Calculated properties

## Ba2BiSbI2 (space group P-4m2, No. 115)
PBE+D3 results
mass density: 6.40 g/cm3
DOS(E_F): 0.13 per eV per atom

## Th3N4 (trithorium tetranitride) (space group R-3m, No. 166)
r²SCAN+rVV10 results
mass density: 10.60 g/cm3
energy above the lowest-energy combination of other phases: -227 meV/atom
cohesion energy: 7.36 eV atom⁻¹
measured: density 10.5 g/cm³ (α)

## K4Nb3SbO12 (space group Cm, No. 8)
r2SCAN results
mass density: 4.89 g/cm3
energy above the lowest-energy combination of other phases: 8 meV/atom
cohesion energy: 5.49 eV atom⁻¹

## LuY2C6 (space group I4/mmm, No. 139)
PBE results
mass density: 5.76 g/cm3
energy above the lowest-energy combination of other phases: 88 meV/atom
cohesion energy: 6.82 eV atom⁻¹
DOS(E_F): 0.25 per eV per atom